Calculated properties

With r2SCAN, we obtain for U₂Os₂C [Pmmm] a K0 of 191 GPa. With r2SCAN, we obtain for TlBa2NbO6 [Fm-3m] a theoretical density of 7.40 g/cc, a ΔE vs. competing phases of -25 meV atom⁻¹ and a cohesive energy per atom of 5.56 eV atom⁻¹. Calculations on Ra₂AlNbO₆ [Fm3̄m] with r2SCAN yield a theoretical density of 8.36 g/cc, a ΔE vs. competing phases of 82 meV atom⁻¹ and a cohesive energy per atom of 6.08 eV atom⁻¹. Calculations on ThRhAl [P6̄2m] with r2SCAN yield a magnetization M of 0.00 μB/atom. With r2SCAN, we obtain for ZnMnO₃ [R3c] a largest atomic magnetic moment of 2.47 μB, a saturation magnetisation μ_0M_s of 0.00 T and an E(lowest non-FM order) − E(FM) of -5.5 meV per magnetic atom. Calculations on Rb₂TlScF₆ [F4̄3m] with HSE06 yield a theoretical minimum vertical gap between the valence and conduction bands of 7.04 eV, a theoretical density of 4.37 g/cc and a ΔE vs. competing phases of 36 meV atom⁻¹. With r2SCAN, we obtain for LaAuBiSb [P4/nmm] a volume per atom of 27.5 Å³/atom. With HSE06, we obtain for double perovskite Sr₂YRuO₆ a magnetization M of 0.00 μB/atom. Calculations on Fr₂SiS₃ [C2/m] with r2SCANh yield a theoretical minimum vertical gap between the valence and conduction bands of 3.63 eV, a theoretical SOC-corrected band gap of 3.52 eV, a theoretical density of 4.33 g/cc and a ΔE vs. competing phases of 60 meV atom⁻¹. With r2SCAN, we obtain for RaSrHf₂O₆ [Cmmm] (treated as non-magnetic) a theoretical density of 8.83 g/cc and a cohesive energy per atom of 6.90 eV atom⁻¹. With r2SCAN, we obtain for Mn2RhGe2 [Pmma] (remark: the magnetic order is undecided) a magnetization M of 0.00 μB/atom. With r2SCAN, we obtain for Ti3Nb2Ge3 [P63/mcm] a theoretical E_gap of 0.00 eV. Calculations on K₂P₄O₁₁ [C2] with HSE06 yield a theoretical minimum vertical gap between the valence and conduction bands of 7.14 eV. Calculations on CoPd₃ [Pm3̄m] (double counting: fixed, kelvin: 600) with PBEsol+DMFT at 600 K with a fixed double counting yield a DMFT magnetic-ion character of the band-edge states (lesser of the two edge values, 0 if there is no gap or a broad band defines it) of 0.0 % and an average long-lived magnetic moment of the Co atoms from DMFT of 1.9 μB. Calculations on cubic Laves phase YCo₂ [Fd3̄m] with r2SCAN yield a theoretical density of 7.44 g/cc, a ΔE vs. competing phases of 51 meV atom⁻¹, a cohesive energy per atom of 4.61 eV atom⁻¹ and a total DOS at the Fermi energy of 1.05 per eV per atom. Calculations on Sc₃SbS₆ [R3] with diffusion Monte Carlo on cohesion (with LDA's fixed nodes) yield a diffusion Monte Carlo cohesive energy of 4.76 eV atom⁻¹. Calculations on CeFe₈Co₄ [I4/mmm] with r2SCAN yield a theoretical E_gap of 0.00 eV. Calculations on CrRu₃Si₃Te [R3] with r2SCAN yield a formation energy per atom of -0.23 eV atom⁻¹. Calculations on Cs₃TaS₄ [Pnma] with GLLB-SC yield a theoretical GLLB-SC band gap of 4.82 eV. With HSE06, we obtain for CsZnBrCl₃ [P1] a theoretical E_gap of 3.48 eV. Calculations on CsUTaS₆ [Cmme] with r2SCAN yield a formation energy per atom of -1.14 eV atom⁻¹. Calculations on MgZrN2 [I41/amd] with PBE yield a formation energy per atom of -1.36 eV atom⁻¹. Calculations on Co₃Fe₂F₁₅ [P1̄] with r2SCAN+U yield a theoretical density of 3.31 g/cc and a ΔE vs. competing phases of 22 meV atom⁻¹. Calculations on Y₂Sc₅Cl₁₀ [Cm] with r2SCAN yield a formation energy per atom of -2.00 eV atom⁻¹.